Crystal, Space group, Functional, Remark, Highest zone-center phonon frequency [cm-1]
F₃H₂NZn₂, "Cm, monoclinic", r2SCAN+rVV10, without LO-TO splitting, 3530
Rb3TlF6, Fm-3m, r²SCAN, without LO-TO splitting, 493
Cu₂GaKS₃, "Ama2, orthorhombic", r²SCAN, without LO-TO splitting, 411
AuRbSe, "Cmcm, orthorhombic", r2SCAN+rVV10, without LO-TO splitting, 235